{"formula": "orthorhombic Ru3Co4Ni", "sg": "Amm2", "case": "cell parameters taken from Fe3Co4Ni", "xc": "PBEsol", "electronic density of states near the Fermi level (within about 0.2 eV) [states/eV per atom]": 1.293, "spin polarization ratio near the Fermi energy [%]": -3.93, "maximum local spin moment [μ_B]": 1.129}
{"formula": "NbSe2 (niobium diselenide)", "case": "atomically thin sheet", "xc": "PBEsol", "electronic density of states near the Fermi level (within about 0.2 eV) [states/eV per atom]": 0.871}
{"formula": "orthorhombic MnFeNi", "sg": "Imm2", "case": "+1.2% (001) biaxial strain", "xc": "vdW-DF-cx", "remark": "doubtful: the average over energy may be far from the value at the Fermi level itself, and can even change the other way", "electronic density of states near the Fermi level (within about 0.2 eV) [states/eV per atom]": 1.466}
{"formula": "hexagonal Nb4C2PS", "sg": "P-6m2", "case": "-1.2% (0001) biaxial strain", "xc": "PBE", "electronic density of states near the Fermi level (within about 0.2 eV) [states/eV per atom]": 0.428, "ΔE vs. the undeformed cell [meV per atom]": 3.631, "average in-plane stress (tensile positive) [GPa]": -3.447}
{"formula": "orthorhombic HfTiN", "sg": "Cmmm", "case": "under uniaxial strain of -2.4% in the [010] direction", "xc": "rev-vdW-DF2", "electronic density of states near the Fermi level (within about 0.2 eV) [states/eV per atom]": 0.442}
{"formula": "bcc tantalum", "case": "+4.5% (110) biaxial strain", "xc": "r²SCAN", "electronic density of states near the Fermi level (within about 0.2 eV) [states/eV per atom]": 1.391, "mean Fermi velocity ⟨v_F⟩ [10⁵ m/s]": 5.554, "ΔE vs. the undeformed cell [meV per atom]": 51.73, "average in-plane stress (tensile positive) [GPa]": 8.826}
{"formula": "cubic V3Pb", "sg": "Pm-3n", "case": "cell parameters taken from V3Ge", "xc": "PBE", "electronic density of states near the Fermi level (within about 0.2 eV) [states/eV per atom]": 1.216}
{"formula": "CoV2RuO6", "sg": "R3", "case": "+1% biaxial strain in the (0001) plane", "xc": "r²SCAN", "remark": "doubtful: the run may have ended in a false, metastable or unconverged electronic or spin state", "electronic density of states near the Fermi level (within about 0.2 eV) [states/eV per atom]": 0.732, "spin polarization ratio near the Fermi energy [%]": 31.63, "maximum local spin moment [μ_B]": 1.719, "ΔE vs. the undeformed cell [meV per atom]": 25.75, "average in-plane stress (tensile positive) [GPa]": 3.143}
{"formula": "trigonal NbPBr", "sg": "P3m1", "xc": "PBE+D3(BJ)", "electronic density of states near the Fermi level (within about 0.2 eV) [states/eV per atom]": 0.873, "mean Fermi velocity ⟨v_F⟩ [10⁵ m/s]": 2.978}
{"formula": "hexagonal MoWRu4Co2", "sg": "P-6m2", "case": "+2% (0001) biaxial strain", "xc": "TPSS", "electronic density of states near the Fermi level (within about 0.2 eV) [states/eV per atom]": 1.133, "spin polarization ratio near the Fermi energy [%]": -4.26, "maximum local spin moment [μ_B]": 1.458}
{"formula": "V4O", "sg": "Pm-3m", "case": "on the lattice of V4N", "xc": "r²SCAN", "electronic density of states near the Fermi level (within about 0.2 eV) [states/eV per atom]": 1.203}
{"formula": "rock-salt gallium antimonide", "xc": "PBE+D3(BJ)", "electronic density of states near the Fermi level (within about 0.2 eV) [states/eV per atom]": 0.556, "mean Fermi velocity ⟨v_F⟩ [10⁵ m/s]": 11.84}
{"formula": "tetragonal W2NiCuAl4", "sg": "P4/mmm", "case": "+0.8% (001) biaxial strain", "xc": "PBEsol", "electronic density of states near the Fermi level (within about 0.2 eV) [states/eV per atom]": 0.747, "ΔE vs. the undeformed cell [meV per atom]": 0.866, "average in-plane stress (tensile positive) [GPa]": 1.623}
{"formula": "hexagonal InVP2Br2", "sg": "P-6m2", "case": "-0.5% (0001) biaxial strain", "xc": "SCAN", "electronic density of states near the Fermi level (within about 0.2 eV) [states/eV per atom]": 0.532}
{"formula": "Nb6InPb", "sg": "Pm-3", "case": "-3% biaxial strain in the (001) plane", "xc": "PBEsol", "electronic density of states near the Fermi level (within about 0.2 eV) [states/eV per atom]": 1.192, "ΔE vs. the undeformed cell [meV per atom]": 27.80, "average in-plane stress (tensile positive) [GPa]": -9.279}
{"formula": "rhombohedral Ge2GaSbTe5", "sg": "R3m", "xc": "rev-vdW-DF2", "remark": "doubtful", "electronic density of states near the Fermi level (within about 0.2 eV) [states/eV per atom]": 0.400}
{"formula": "tetragonal ZrMoC2", "sg": "P4/mmm", "case": "+1.5% (001) biaxial strain, out-of-plane dimension fixed", "xc": "PBEsol", "electronic density of states near the Fermi level (within about 0.2 eV) [states/eV per atom]": 0.435, "mean Fermi velocity ⟨v_F⟩ [10⁵ m/s]": 6.178, "average in-plane stress (tensile positive) [GPa]": 10.21}
{"formula": "B2 rhodium aluminide", "sg": "Pm-3m", "xc": "PBEsol", "electronic density of states near the Fermi level (within about 0.2 eV) [states/eV per atom]": 0.276, "mean Fermi velocity ⟨v_F⟩ [10⁵ m/s]": 5.631, "G_VRH [GPa]": 95.91, "polycrystalline Young's modulus (Hill) [GPa]": 249.5, "elastic stiffness coefficient c11 [GPa]": 305.1, "elastic stiffness coefficient c12 [GPa]": 160.4}
{"formula": "Nb4P2O", "sg": "P-6m2", "xc": "PBEsol", "electronic density of states near the Fermi level (within about 0.2 eV) [states/eV per atom]": 0.457}
{"formula": "rhombohedral Mn2NiAuSb2", "sg": "R3m", "case": "external pressure of 2 GPa", "xc": "LDA", "electronic density of states near the Fermi level (within about 0.2 eV) [states/eV per atom]": 0.338, "spin polarization ratio near the Fermi energy [%]": 6.54, "maximum local spin moment [μ_B]": 3.993}
{"formula": "tetragonal LiMgP", "sg": "P4/nmm", "xc": "PBE", "remark": "doubtful", "electronic density of states near the Fermi level (within about 0.2 eV) [states/eV per atom]": 0.044}
{"formula": "monoclinic CoCu2Ag", "sg": "P2/m", "xc": "revTPSS", "electronic density of states near the Fermi level (within about 0.2 eV) [states/eV per atom]": 0.700, "mean Fermi velocity ⟨v_F⟩ [10⁵ m/s]": 3.413, "spin polarization ratio near the Fermi energy [%]": -57.33, "maximum local spin moment [μ_B]": 1.811}
{"formula": "ZrTiSi2", "sg": "P21/m", "xc": "PBEsol", "electronic density of states near the Fermi level (within about 0.2 eV) [states/eV per atom]": 0.296}
{"formula": "tetragonal CaCd2", "sg": "I4/mmm", "xc": "PBE", "electronic density of states near the Fermi level (within about 0.2 eV) [states/eV per atom]": 0.426}
{"formula": "Ta5NbSb2", "sg": "P-4m2", "case": "+1% biaxial strain in the (001) plane", "xc": "LDA", "electronic density of states near the Fermi level (within about 0.2 eV) [states/eV per atom]": 0.400}
{"formula": "rhombohedral La2CrVO6", "sg": "R-3", "xc": "PBEsol", "remark": "not the ground state", "electronic density of states near the Fermi level (within about 0.2 eV) [states/eV per atom]": 0.622, "spin polarization ratio near the Fermi energy [%]": 98.34, "maximum local spin moment [μ_B]": 2.301}
{"formula": "rhombohedral GeSi3C6", "sg": "R3m", "case": "external pressure of 4 GPa", "xc": "r²SCAN", "electronic density of states near the Fermi level (within about 0.2 eV) [states/eV per atom]": 0.190}
{"formula": "Ba3SrBi2", "sg": "Immm", "case": "-0.75% biaxial strain in the (010) plane", "xc": "LDA", "electronic density of states near the Fermi level (within about 0.2 eV) [states/eV per atom]": 0.387}
{"formula": "cubic NaGe (sodium germanide)", "sg": "Fd-3m", "xc": "PBEsol", "remark": "doubtful", "electronic density of states near the Fermi level (within about 0.2 eV) [states/eV per atom]": 0.354}
{"formula": "monoclinic SnSi3C2Ge2", "sg": "Pm", "case": "+1.6% (010) biaxial strain", "xc": "GFN1-xTB (tight binding)", "electronic density of states near the Fermi level (within about 0.2 eV) [states/eV per atom]": 0.057, "ΔE vs. the undeformed cell [meV per atom]": 6.286, "average in-plane stress (tensile positive) [GPa]": 3.563}
{"formula": "hexagonal Ru6GeSi2", "sg": "P-62m", "case": "cell parameters taken from Pt6GeSi2", "xc": "PBE", "electronic density of states near the Fermi level (within about 0.2 eV) [states/eV per atom]": 1.240, "spin polarization ratio near the Fermi energy [%]": -28.22, "maximum local spin moment [μ_B]": 0.566}
{"formula": "monoclinic Pt2SSeTe2", "sg": "Pm", "case": "+2% (001) biaxial strain", "xc": "optB88-vdW", "electronic density of states near the Fermi level (within about 0.2 eV) [states/eV per atom]": 0.280, "ΔE vs. the undeformed cell [meV per atom]": 5.236, "average in-plane stress (tensile positive) [GPa]": 1.781}